{"compound": "amorphous SiO2 with 4.1 OH per nm²", "system": "band of the torsion of OH bonded to Si (the lower in wavenumber of 2 such; one mode per cell) at the reacting site after the step O-H* + HfCl4 → O-HfCl3* + HCl, 1.5 nm² cell", "method": "r2SCAN+rVV10", "remark": "not checked against measurements; one small patch, and a learned potential made the glass; the product may have lower forms; less sure, as it couples to atoms that were held", "out-of-plane IR intensity per cell [km/mol]": 0.0}
{"compound": "otherwise H-covered Ge(110)", "system": "band of the Ge-H stretch of GeH bonded to three Ge (one mode per cell) at the reacting site before the step SiH4(g) → SiH3* + H* (at two bonded surface atoms (bare Ge and bare Ge)), 1.4 nm² cell", "method": "GGA-PBEsol", "remark": "not checked against measurements", "out-of-plane IR intensity per cell [km/mol]": 15}
{"compound": "(10-10) surface of AlN with one NH2 group bonded to each outermost aluminum and one hydrogen atom to each outermost nitrogen", "system": "band of the bend of NH bonded to Al and Si (the higher in wavenumber of 2 such; one mode per cell) at the reacting site after the step N-H* + SiMe3(NMe2) → N-SiMe3* + HNMe2, slab model with a cell area of 0.9 nm²", "method": "rev-vdW-DF2", "remark": "not checked against measurements; the product may have lower forms", "out-of-plane IR intensity per cell [km/mol]": 37}
{"compound": "hydroxylated α-Al2O3(0001), with 15.3 bridging OH per nm²", "system": "band of the bend of OH bonded to two Al (the 3rd highest in wavenumber of 3 such; one mode per cell) at the reacting site before the step O-H* + HfI4 → O-HfI3* + HI, 1.4 nm² cell", "method": "r2SCAN+rVV10", "remark": "not checked against measurements; less sure, as it couples to atoms that were held", "out-of-plane IR intensity per cell [km/mol]": 1.8}